First-principles data

BaSiP2O8 in C2/m, 6 GPa by r²SCAN => longest Ba–neighbour distance in the first coordination sphere 2.907 Å, ΔV/V -6.689 %
Bi3Ba2 in Immm by r²SCAN => longest Ba–neighbour distance in the first coordination sphere 3.712 Å
barium monoaluminate in C2 by GGA-PBEsol => longest Ba–neighbour distance in the first coordination sphere 3.483 Å
Al2BaSe2Te2 in Cccm, +1% strain applied along the [100] axis by r²SCAN => longest Ba–neighbour distance in the first coordination sphere 3.571 Å, average Poisson strain -0.259 %
Ba3Mg2As4 in C2/m, at 1.5 GPa by r²SCAN => longest Ba–neighbour distance in the first coordination sphere 3.606 Å, ΔV/V -3.249 %
CdBa2B2O6 in C2/m, +3% strain applied along the [010] axis by r²SCAN => longest Ba–neighbour distance in the first coordination sphere 2.922 Å, average Poisson strain -1.089 %
BaCuBSe3 in C2/m, at 4 GPa by HSE => longest Ba–neighbour distance in the first coordination sphere 4.145 Å, ΔV/V -11.70 %
Ba4SrAu2S7O in Cm, +3% biaxial strain in the (100) plane by HSE => longest Ba–neighbour distance in the first coordination sphere 3.949 Å
BaSr2CaO4 in Cmmm, -1.6% biaxial strain in the (001) plane by r²SCAN => longest Ba–neighbour distance in the first coordination sphere 2.679 Å, strain perpendicular to the (001) plane 1.200 %
ScBa2O3 in Immm, +1.5% strain applied along the [001] axis by r²SCAN => longest Ba–neighbour distance in the first coordination sphere 2.840 Å, average Poisson strain -0.441 %
Cu4BaAs2 in Cmmm by r²SCAN => longest Ba–neighbour distance in the first coordination sphere 3.737 Å
Y2Ba2O5 in C2/m, -4.5% strain applied along the [100] axis by r²SCAN => longest Ba–neighbour distance in the first coordination sphere 2.885 Å, average Poisson strain 1.348 %